crystal  symmetry  functional  result
triclinic O14 P4 Sn3  P1̄  r2SCAN+rVV10  P–O nearest-neighbor distance 1.49 angstrom; Sn–O nearest-neighbor distance 2.00 angstrom
GdCu2In  Fm-3m  r²SCAN  Cu–In nearest-neighbor distance 2.87 angstrom; Gd–Cu nearest-neighbor distance 2.87 angstrom
YCo2Al9  P6/mmm  r²SCAN  Co–Al nearest-neighbor distance 2.25 angstrom; Y–Al nearest-neighbor distance 3.43 angstrom
CsYMnBr6  P312  r2SCAN+U+rVV10  Mn–Br nearest-neighbor distance 2.70 angstrom; Y–Br nearest-neighbor distance 2.79 angstrom; Cs–Br nearest-neighbor distance 3.56 angstrom